DFT results

## RuFeIr3 in C2/m, (100) surface, 9.7 Å film
DFT (PBEsol) results
net magnetization: 0.43 μB/atom

## Sr2Mn2OSe2F2 in I4/mmm, As substituting for Se, 1 in 8
hybrid DFT (HSE06) results
calculated widest band gap in the vicinity of the Fermi level: 2.201 eV
calculated occupied-unoccupied gap: 0.000 eV